{"compound": "orthorhombic NiAl3", "space_group": "Pmmm", "method": "DFT-LDA", "density of states within about 0.4 eV of the Fermi energy [states/eV per atom]": 0.394}
{"compound": "CdZn3S2Se2", "space_group": "Cm", "system": "(010) surface, 9.9 Å film", "method": "r²SCAN+D4", "electron affinity χ [eV]": 3.7}
{"compound": "monoclinic Mg2Cd3Te5", "space_group": "Cm", "method": "HSE06 hybrid DFT", "lattice parameter a [Å]": 7.982, "lattice constant b [Å]": 23.07, "cell parameter along the c axis [Å]": 4.618}
{"compound": "hexagonal Mg2RuGa", "space_group": "P63/mmc", "method": "PBEsol+DMFT", "max. long-lived d moment (PM state) [μ_B]": 0.069, "largest instantaneous d-shell magnetic moment [μ_B]": 1.337, "ratio of the quasiparticle effective mass to the band mass": 1.100}
{"compound": "tetragonal ZrTiN2", "space_group": "P4mm", "system": "P_N (site 3 of 6), 1 in 24", "method": "r²SCAN+SOC", "substitutional energy [eV]": 4.4}
{"compound": "cubic FrTlCl3", "space_group": "Fm-3m", "system": "(110) facet, 7.8 Å film", "method": "DFT (PBEsol)", "E_surf [J/m2]": 0.1}
{"compound": "rhombohedral Sr2PtPd3", "space_group": "R-3m", "method": "r2SCAN meta-GGA", "density of states within about 0.4 eV of the Fermi energy [states/eV per atom]": 0.419}
{"compound": "monoclinic Ca3Mg2Al7", "space_group": "C2/m", "method": "DFT-LDA", "calculated band gap E_g [eV]": 0.0}
{"compound": "HfZrSe10", "space_group": "Amm2", "method": "r²SCAN+D3(BJ)-ATM+SOC", "atomic volume [Å^3/atom]": 26}
{"compound": "CsCaSbBr6", "space_group": "P312", "method": "DFT (PBEsol)", "atomic volume [Å^3/atom]": 41}
{"compound": "rhombohedral Cd6ZnS2Se5", "space_group": "R3m", "method": "PBE0", "calculated largest eigenvalue gap in the neighborhood of the Fermi level [eV]": 2.242, "calculated energy gap between occupied and unoccupied states [eV]": 2.242}
{"compound": "Pd5Au", "space_group": "C2/m", "method": "DFT (PBEsol)", "density of states within about 0.2 eV of the Fermi energy [states/eV per atom]": 1.809}
{"compound": "monoclinic Pb4Sn3S5Se2", "space_group": "Cm", "method": "r2SCAN meta-GGA", "lattice parameter a [Å]": 7.303, "lattice constant b [Å]": 4.218, "cell parameter along the c axis [Å]": 24.22}
{"compound": "orthorhombic Rh2CoCu2Al5", "space_group": "Amm2", "system": "(010) facet, 8.3 Å film", "method": "HSE06 hybrid DFT", "density of states within about 0.2 eV of the Fermi energy [states/eV per atom]": 0.275, "spin polarisation of the electronic states near the Fermi level [%]": 17.13, "largest local magnetic moment (spin contribution) [μ_B]": 1.602}
{"compound": "trigonal ZrNb2MoN4", "space_group": "P3m1", "system": "neutral V_Zr, 32-atom cell", "method": "r²SCAN+SOC", "density of states within about 0.4 eV of the Fermi energy [states/eV per atom]": 0.229}
{"compound": "monoclinic Pb5S2I6", "space_group": "C2/m", "system": "nanosheet, 3 layers", "method": "r²SCAN+rVV10", "IP [eV]": 6.1}
{"compound": "rhombohedral VO", "space_group": "R-3m", "system": "(11-20) facet, 6.6 Å film", "method": "r2SCAN meta-GGA", "density of states within about 0.2 eV of the Fermi energy [states/eV per atom]": 0.559, "spin polarisation of the electronic states near the Fermi level [%]": 91.08, "largest local magnetic moment (spin contribution) [μ_B]": 2.529}
{"compound": "monoclinic CoCuAl", "space_group": "P21/m", "method": "DFT (PBEsol)", "density of states within about 0.2 eV of the Fermi energy [states/eV per atom]": 0.831, "spin polarisation of the electronic states near the Fermi level [%]": -57.24, "arithmetic mean of the Voigt and Reuss shear moduli [GPa]": 44.51, "E_VRH [GPa]": 122.0, "largest local magnetic moment (spin contribution) [μ_B]": 1.318, "ν (Hill average)": 0.370}
{"compound": "monoclinic HgZnS2", "space_group": "Pm", "system": "neutral Zn_Hg (site 3 of 3), 24-atom cell, from the pure elements", "method": "HSE06 hybrid DFT", "remark": "doubtful: it includes the strain energy of another functional's geometry", "formation energy E_f [eV]": -1.6}
{"compound": "monoclinic CaH2PbO2Br2", "space_group": "Cm", "system": "Te_Br (site 2 of 2), 1 in 8", "method": "BEEF-vdW", "remark": "doubtful: it includes the strain energy of another functional's geometry", "substitutional energy [eV]": 2.9}
{"compound": "monoclinic Sr3Au4Al2", "space_group": "C2/m", "system": "(010) facet, 6.9 Å film", "method": "HSE06 hybrid DFT", "vacuum work function [eV]": 3.0}
{"compound": "trigonal Hf2Zr2TaS10", "space_group": "P-3m1", "system": "neutral V_S (site 1 of 5), 45-atom cell", "method": "r²SCAN+D3(BJ)", "mean radial displacement of the defect's first coordination shell (positive outward) [Å]": 0.281, "maximum atomic displacement in the host lattice [Å]": 0.302}
{"compound": "rhombohedral Au3SnBi3", "space_group": "R-3", "system": "(0001) facet, 11.3 Å film", "method": "DFT (PBEsol)", "calculated band gap E_g [eV]": 0.0}
{"compound": "monoclinic Sb2AsS2", "space_group": "C2/m", "system": "Au_Sb (3-fold site), 1 in 12", "method": "HSE12s", "remark": "doubtful", "calculated largest eigenvalue gap in the neighborhood of the Fermi level [eV]": 0.276}
{"compound": "cubic BaNiSn", "space_group": "P213", "system": "(001) facet, 10.3 Å film", "method": "DFT (PBEsol)", "density of states within about 0.2 eV of the Fermi energy [states/eV per atom]": 0.648}
{"compound": "hexagonal NbZn3", "space_group": "P-6m2", "method": "PBEsol+DMFT", "calculated band gap E_g [eV]": 0.0}
{"compound": "tetragonal Ru2Al3", "space_group": "I4/mmm", "system": "(110) facet, 8.7 Å film", "method": "DFT-LDA", "density of states within about 0.2 eV of the Fermi energy [states/eV per atom]": 0.517}
{"compound": "monoclinic WAs2", "space_group": "C2/m", "method": "r²SCAN+SOC", "remark": "doubtful: it includes the strain energy of another functional's geometry", "formation energy [eV per atom]": -0.1}
{"compound": "rhombohedral In3GaP2Sb2", "space_group": "R3m", "method": "PET-MAD-S 1.6 (machine-learned potential)", "bulk elastic modulus [GPa]": 54}
{"compound": "monoclinic Ba3Ag4Sn2", "space_group": "C2/m", "method": "r2SCAN meta-GGA", "atomic volume [Å^3/atom]": 32}
{"compound": "tetragonal WMoNi2", "space_group": "P4/mmm", "system": "substitutional vanadium on the W site, 1 in 8", "method": "r²SCAN+rVV10", "substitutional energy [eV]": -0.7}
{"compound": "tetragonal TiAgCuAl9", "space_group": "P4mm", "system": "Sn_Al (next to 8 Al, 2 Cu and 2 Ti), 1 in 36", "method": "TM", "density of states within about 0.4 eV of the Fermi energy [states/eV per atom]": 0.380}